DFT results

Compound & Case & Functional & Remark & Thermodynamic charge transition level ε(+4/+3) above the valence-band maximum of bixbyite In₂O₃ [eV] \\
\hline
V_O–N complex near the a-Al₂O₃/bixbyite In₂O₃(001) interface & 7.3 Å away from interface 1, within the bixbyite In₂O₃ & TASK & one site in one model; a metastable level in HSE06; the defect moves or rebonds away from this site; includes a wider rearrangement of the stack; an unsure charge correction; the same calculation in HSE06 missed its lab check & 0.49 \\